compound, space group, system, method, result
Cd3SSe2, P-3m1, "In substituting for Cd (next to 6 Se), 1 in 12", PBE+D3(BJ), average DOS within approximately ±0.4 eV of the Fermi level 0.080 states/eV per atom
Ge2Si5, R3m, "B_Si defect (site 3 of 10), 1 of 30 replaced", PBEsol, length of lattice vector a 3.866 angstrom; c 66.19 angstrom; avg. dopant–NN distance (4 neighbors) 2.079 angstrom; volumetric strain based on volume per atom -2.219 %
ordered Si1.5Ge0.5C, Imm2, "(100) surface plane, d_slab = 8.0 Å", PBE, valence band maximum below the vacuum level 5.1 eV
ordered In0.4Ga0.6As0.6Sb0.4, Cm, -, MACE-MPA-0 (machine-learned potential), atomic volume 29 A^3/atom
Al3P2As, P3m1, "(11-20) surface plane, d_slab = 7.8 Å", PBE+D3(BJ), valence band maximum below the vacuum level 5.6 eV
W2MoS4Se2, Cm, "sheet, 2 layers", HSE06@PBE, calculated direct band gap 1.909 eV
ordered Mg0.5Cd0.5O, P4/mmm, -, PBE+D3(BJ), atomic volume 12 A^3/atom
ordered MoAs0.5P0.5, Pmn21, "(100) surface plane, d_slab = 9.8 Å", r2SCAN, average DOS within approximately ±0.2 eV of the Fermi level 0.568 states/eV per atom